Calculated properties

## the aqueous cleavage of the Si-O bond of Si(OSiH3)2Cl-OSiH3 (a cluster model of SiO2) by OH⁻, 3 further explicit waters, etchant at 1 mol/L, associative path
ωB97M-V/SMD//B3LYP-D4 results
remark: this method missed its lab check
Gibbs energy of the reactant complex relative to the separated reactants (25 °C): 42.2 kJ/mol
Gibbs energy of the first transition state relative to the separated reactants (Si-O forms and H transfer, 25 °C): 59.6 kJ/mol
Gibbs energy of the intermediate relative to the separated reactants (adduct, 25 °C): -11.9 kJ/mol
Gibbs energy of the second transition state relative to the separated reactants (Si-O breaks and H transfer, 25 °C): 28.5 kJ/mol
Gibbs energy of the product complex relative to the separated reactants (25 °C): -20.8 kJ/mol

## reaction dmap* + CH3OH* → Hdmap* + CH3O* on Ni(111), Hdmap: 1-dimethylamino-2-propanol, dmap: 1-dimethylamino-2-propoxide
harmonic transition-state theory on optB88-vdW//rev-vdW-DF2 results
remark: the same calculation in rev-vdW-DF2 missed its lab check on barriers
log10 of the forward rate constant in s⁻¹ (200 °C, per site at unit coverages): 8.1
log10 of the forward rate constant in s⁻¹ (300 °C, per site at unit coverages): 8.7
log10 of the forward rate constant in s⁻¹ (400 °C, per site at unit coverages): 9.2
log10 of the backward rate constant in s⁻¹ (300 °C, per site at unit coverages): 10.6